First-principles data

compound & symmetry & method & result \\
\hline
rhombohedral Sc$_8$PSe$_3$S$_3$ & R$\bar{3}$m, No. 166 & r²SCAN & modulus of the sulfur nuclear quadrupole coupling e²Qq/h 0.914 MHz; highest nuclear quadrupole resonance frequency of sulfur 0.462 MHz \\
trigonal CdUTiO$_6$ & P$\bar{3}$1c, No. 163 & r²SCAN & modulus of the titanium nuclear quadrupole coupling e²Qq/h 10.8 MHz; highest nuclear quadrupole resonance frequency of titanium 2.31 MHz; oxygen electric field gradient (V$_{zz}$) -2.74 ×10²¹ V/m²; η of the EFG at O 0.86; modulus of the oxygen nuclear quadrupole coupling e²Qq/h 1.70 MHz; highest nuclear quadrupole resonance frequency of oxygen 0.459 MHz \\
orthorhombic Sc$_2$ZrO & Cmmm, No. 65 & r²SCAN & modulus of the oxygen nuclear quadrupole coupling e²Qq/h 2.52 MHz; highest nuclear quadrupole resonance frequency of oxygen 0.719 MHz \\
orthorhombic ZnInCrS$_4$ & Imma, No. 74 & r²SCAN & modulus of the indium nuclear quadrupole coupling e²Qq/h 57.5 MHz; highest nuclear quadrupole resonance frequency of indium 9.58 MHz; chromium electric field gradient (V$_{zz}$) -1.00 ×10²¹ V/m²; η of the EFG at Cr 0.58; modulus of the chromium nuclear quadrupole coupling e²Qq/h 3.62 MHz; highest nuclear quadrupole resonance frequency of chromium 1.91 MHz \\